regular Si-Si bond with added 2 Cl near the interface of nitrided SiO₂ on Si(001), distance from interface 1 into the Si: 1.2 Å | HSE06 (remark: one site in one model; the defect moves or rebonds away from this site; not checked against measurements) | Eb relative to 2 free Cl atoms (positive if bound), at fixed charge q = 0 3.26 eV | Eb relative to 2 isolated Cl atoms (Eb > 0 if bound), EF at the valence band maximum of Si 3.26 eV | Eb relative to 2 isolated Cl atoms (Eb > 0 if bound), EF at midgap of Si 3.26 eV